{"compound": "Ta2GaB", "space_group": "P63/mmc", "method": "r2SCAN", "ΔH_f [eV atom⁻¹]": -0.54}
{"compound": "BaLi4As2", "space_group": "R-3m", "method": "PET-OMat-S (machine-learned potential)", "ΔH_f [eV atom⁻¹]": -0.85}
{"compound": "NbVPt3Zn", "space_group": "I4/mmm", "method": "SevenNet-0 (machine-learned potential)", "ΔH_f [eV atom⁻¹]": -0.56}
{"compound": "CGe8Si3", "space_group": "P3m1", "method": "MS2", "remark": "doubtful: it includes the strain energy of another functional's geometry", "ΔH_f [eV atom⁻¹]": 0.28}
{"compound": "Ag8SF6", "space_group": "R-3", "method": "r2SCAN+rVV10", "ΔH_f [eV atom⁻¹]": -0.98}
{"compound": "Hf2SiP3", "space_group": "P-4m2", "method": "r2SCAN", "ΔH_f [eV atom⁻¹]": -0.94}
{"compound": "Ag2SnGeCl6", "space_group": "R3", "method": "LDA", "remark": "doubtful: it includes the strain energy of another functional's geometry", "ΔH_f [eV atom⁻¹]": -0.79}
{"compound": "PdAgZn", "space_group": "I4mm", "method": "r2SCAN-L", "ΔH_f [eV atom⁻¹]": -0.26}
{"compound": "YCoZnAl2", "space_group": "I4mm", "method": "LDA", "ΔH_f [eV atom⁻¹]": -0.45}
{"compound": "CsLiZnO2", "space_group": "P3m1", "method": "TM", "remark": "doubtful: the cell isn't fully relaxed", "ΔH_f [eV atom⁻¹]": -1.45}
{"compound": "TaMo2N3", "space_group": "Amm2", "method": "optB88-vdW", "ΔH_f [eV atom⁻¹]": -0.78}
{"compound": "ScInZr4N6", "space_group": "C2/m", "method": "r2SCAN", "ΔH_f [eV atom⁻¹]": -1.61}
{"compound": "ZrPd6Pt2", "space_group": "Immm", "method": "LDA", "remark": "doubtful: it includes the strain energy of another functional's geometry", "ΔH_f [eV atom⁻¹]": -0.45}
{"compound": "Ti4C3", "space_group": "C2/m", "method": "HSE06", "ΔH_f [eV atom⁻¹]": -0.88}
{"compound": "La2FeNiO6", "space_group": "R-3", "method": "mBEEF", "ΔH_f [eV atom⁻¹]": -2.63}
{"compound": "alpha-AgGaO2", "space_group": "R-3m", "method": "mBEEF", "remark": "doubtful: it includes the strain energy of another functional's geometry", "ΔH_f [eV atom⁻¹]": -1.42}
{"compound": "AuAsCO", "space_group": "P21/m", "method": "TM", "remark": "doubtful: it includes the strain energy of another functional's geometry", "ΔH_f [eV atom⁻¹]": 0.04}
{"compound": "Ni2Al", "space_group": "P-62m", "method": "N12", "ΔH_f [eV atom⁻¹]": -0.46}
{"compound": "SrCAs2", "space_group": "R-3m", "method": "r2SCAN", "ΔH_f [eV atom⁻¹]": 0.04}
{"compound": "CaPb4S5", "space_group": "Immm", "method": "PET-OMAD-S (machine-learned potential)", "ΔH_f [eV atom⁻¹]": -0.88}
{"compound": "In3BP3As", "space_group": "Cm", "method": "PBEsol", "ΔH_f [eV atom⁻¹]": -0.01}
{"compound": "Rh2PtGa", "space_group": "P4/mmm", "method": "LDA", "remark": "doubtful: it includes the strain energy of another functional's geometry", "ΔH_f [eV atom⁻¹]": -0.32}
{"compound": "Mg3Y3AgSi2", "space_group": "P-62m", "method": "LDA", "remark": "doubtful: it includes the strain energy of another functional's geometry", "ΔH_f [eV atom⁻¹]": -0.59}
{"compound": "SbTe", "space_group": "I4/mmm", "method": "r2SCAN", "ΔH_f [eV atom⁻¹]": 0.03}
{"compound": "Lu4N2TeSSe", "space_group": "Cm", "method": "PET-MAD-S 1.6 (machine-learned potential)", "ΔH_f [eV atom⁻¹]": -1.96}
{"compound": "SrZnGa4", "space_group": "P6/mmm", "method": "rMS-RPBEl", "ΔH_f [eV atom⁻¹]": -0.25}
{"compound": "Ag2PbSTe2", "space_group": "Cmc21", "method": "PET-OMat-S (machine-learned potential)", "ΔH_f [eV atom⁻¹]": -0.10}
{"compound": "Cu2CdGeSSe3", "space_group": "Cm", "method": "PET-MAD-S 1.6 (machine-learned potential)", "ΔH_f [eV atom⁻¹]": -0.45}
{"compound": "SrPdGe3", "space_group": "I4mm", "method": "PBEsol", "ΔH_f [eV atom⁻¹]": -0.61}
{"compound": "LiMgVO4", "space_group": "Cmcm", "method": "LDA", "remark": "doubtful: it includes the strain energy of another functional's geometry", "ΔH_f [eV atom⁻¹]": -2.80}
{"compound": "TiPtSe3Te", "space_group": "P3m1", "method": "vdW-DF2", "ΔH_f [eV atom⁻¹]": -0.68}
{"compound": "K3AgTe", "space_group": "P63/m", "method": "revTPSS", "remark": "doubtful: it includes the strain energy of another functional's geometry", "ΔH_f [eV atom⁻¹]": -0.51}